Simulation summary

compound  space group  functional  result
chalcopyrite InGaP2  I-42d  DFT (r2SCAN)  Bader partial charge averaged over In sites 0.96 e; Bader partial charge averaged over Ga sites 0.92 e; Bader partial charge averaged over P sites -0.94 e
Ca$_2$AuGe$_3$  Fddd, No. 70  DFT (r2SCAN)  Bader partial charge averaged over Ca sites 1.43 e; Bader partial charge averaged over Au sites -1.13 e; Bader partial charge averaged over Ge sites -0.58 e